Calculated properties

Crystal  System  Method  Remark  Result
Al(hfac)(CH3)2 adsorbed on Rh(111)  hfac: hexafluoroacetylacetonate  rev-vdW-DF2  a bond is so stretched that an adsorbate may be little more than its pieces; some starts fell apart, so it may be short-lived  longest Al–O bond in the adsorbed species 1.87 Å; longest O–C bond in the adsorbed species 1.40 Å; max. C-C bond length (adsorbate) 1.53 Å; longest C–F bond in the adsorbed species 1.36 Å
Al(acac)(CH3) adsorbed on Al-terminated RuAl(100)  acac: acetylacetonate  rev-vdW-DF2  -  longest Al–O bond in the adsorbed species 1.88 Å; longest C–O bond in the adsorbed species 1.49 Å